crystal  symmetry  case  method  average DOS within approximately ±0.4 eV of the Fermi level [states/eV per atom]
La3Ir3Ga2  Cmcm, #63  -  HSE06  0.489
MoRu2Ni  P4/mmm, #123  neutral antisite Mo on the Ni sublattice, 32-atom host supercell  PBEsol  0.825